DFT results

[DD-RSH-CAM] yttrium aluminum garnet (Y3Al5O12), Sc_Y: d_NN(Sc–O) at q = +2 = 2.16 angstrom, off-center distance of the Sc dopant, charge state +2 = 0.27 angstrom, d_NN(Sc–O) at q = -1 = 2.30 angstrom, off-center distance of the Sc dopant, charge state -1 = 0.00 angstrom